First-principles data

reaction Rh(C2H4)2(acac)* → Rh(C2H4)(acac)* + C2H4* on Rh(111) precovered with 23.5 B per nm², 1.57 nm² cell, acac: acetylacetonate | harmonic transition-state theory on RPBE//rev-vdW-DF2 (remark: an adsorbed state may be short-lived; the layer has a lower arrangement that the search missed; the surface itself rearranges; the search may have missed a lower arrangement of the layer; may be too fast, as any rise to the separated fragments isn't counted; the reactant is unbound in this method, so this means little) | log10 of the forward rate constant in s⁻¹ at 200 °C: 12.5 | log10 of the forward rate constant in s⁻¹ at 300 °C: 12.6 | log10 of the forward rate constant in s⁻¹ at 400 °C: 12.7
CH3(ads) → CH2(ads) + H(ads) on Ir(211) (CH3 precoverage 8.2 nm⁻²), cell cross-section 1.09 nm^2 | harmonic transition-state theory on r²SCAN+rVV10//rev-vdW-DF2 (remark: the same calculation in rev-vdW-DF2 missed its lab check on clean surfaces' barriers; the barrier may be too high, as the path starts above the reactants' lowest state) | log10 of the forward rate constant in s⁻¹ at 200 °C: 9.0 | log10 of the forward rate constant in s⁻¹ at 300 °C: 9.7 | log10 of the forward rate constant in s⁻¹ at 400 °C: 10.2
the reaction (CH3)3CNH2* → CH3C(CH2)(CH3)NH2* + H* on Mo(110) precovered with 2.9 (CH3)3CN per nm², 1.75 nm² cell | harmonic transition-state theory on RPBE//rev-vdW-DF2 (remark: may be too fast, as any rise to the separated fragments isn't counted; the reactant is unbound in this method, so this means little) | log10 of the forward rate constant in s⁻¹ at 200 °C: 1.0 | log10 of the forward rate constant in s⁻¹ at 300 °C: 3.0 | log10 of the forward rate constant in s⁻¹ at 400 °C: 4.4
bond scission (CH3)2NNH2(a) → CH3N(CH2)NH2(a) + H(a) on Ru(0001) with an ethylbenzene adlayer of 1.3 molecules/nm², 1.59 nm² cell, PhEt: ethylbenzene | harmonic transition-state theory on optB88-vdW//rev-vdW-DF2 (remark: the same calculation in rev-vdW-DF2 missed its lab check on clean surfaces' barriers; may be too fast, as any rise to the separated fragments isn't counted) | log10 of the forward rate constant in s⁻¹ at 200 °C: 5.4 | log10 of the forward rate constant in s⁻¹ at 300 °C: 6.6 | log10 of the forward rate constant in s⁻¹ at 400 °C: 7.5
loss of one Cl atom from adsorbed AlH(CH3)2Cl to the surface, forming AlH(CH3)2* and Cl*, on Al-terminated NiAl(100) | harmonic transition-state theory on optB88-vdW//rev-vdW-DF2 (remark: the same calculation in rev-vdW-DF2 missed its lab check on barriers; a bond is so stretched that an adsorbate may be little more than its pieces) | log10 of the forward rate constant in s⁻¹ at 200 °C: 9.8 | log10 of the forward rate constant in s⁻¹ at 300 °C: 10.2 | log10 of the forward rate constant in s⁻¹ at 400 °C: 10.5
reaction AlBrI2* → AlI2* + Br* on Al-terminated D023-ZrAl3(110) | harmonic transition-state theory on r²SCAN+rVV10//rev-vdW-DF2 (remark: the same calculation in rev-vdW-DF2 missed its lab check on barriers) | log10 of the forward rate constant in s⁻¹ at 200 °C: 12.0 | log10 of the forward rate constant in s⁻¹ at 300 °C: 12.1 | log10 of the forward rate constant in s⁻¹ at 400 °C: 12.1 | lg(k_rev/s⁻¹) at 300 °C, site-normalised, unit coverages: 10.8 | base-10 logarithm of the reactive sticking coefficient at 300 °C: 0.0